We ran r²SCAN+rVV10 with HSE06 band edges on a Se monovacancy (VSe) in gamma-Sr2GeSe4 (8c site (0.06, 0.28, 0.14)) (remark: further charges may be stable) and found that its (+1/+2) CTL above the VBM is 0.70 eV, its (+1/+2) CTL below the CBM is 2.00 eV, its (0/+1) CTL above the VBM is 0.88 eV and its (0/+1) CTL below the CBM is 1.83 eV.
When a pair made of Li incorporated on the Ga sublattice and Li at an interstitial site (Li_Ga–Li_i) in wurtzite gallium mononitride is calculated with r2SCAN, the (-1/0) CTL above the VBM is 0.22 eV.
When N incorporated on the O sublattice (NO) in Y3CuO6 (#2) (Wyckoff position 2i (0.15, 0.29, 0.39)) is calculated with HSE06, the (+2/+3) CTL above the VBM is 0.10 eV, the (+2/+3) CTL below the CBM is 2.15 eV, the (-1/0) CTL above the VBM is 2.08 eV and the (-1/0) CTL below the CBM is 0.18 eV.
When Sc on the Mg site (ScMg) in spinel magnesium scandium selenide (#227) is calculated with HSE06, the (0/+1) CTL above the VBM is 2.00 eV and the (0/+1) CTL below the CBM is 0.03 eV.